Simulation summary

Task: estimate the r2SCAN+rVV10 result for monoclinic HfO2 (P21/c) (on a (011) polar-phase template at -1% epitaxial strain, each phase in its own minimum-energy orientation).
Answer: effective coordination number of hafnium 6.4, mean bond distance of Hf to its bonded neighbours 2.131 angstrom, effective coordination number of oxygen 3.3 and mean bond distance of O to its bonded neighbours 2.134 angstrom

Q: What does r2SCAN+rVV10 give for monoclinic Hf0.5Zr0.5O2 (P21/c) (epitaxial constraint: polar phase (001), biaxial strain 0%, orientation of lowest energy for this phase, 1 SQS, Hf16Zr16O64)?
A: The effective coordination number of hafnium is 6.7, the mean bond distance of Hf to its bonded neighbours is 2.128 angstrom, the effective coordination number of zirconium is 6.7, the mean bond distance of Zr to its bonded neighbours is 2.139 angstrom, the effective coordination number of oxygen is 3.4 and the mean bond distance of O to its bonded neighbours is 2.133 angstrom.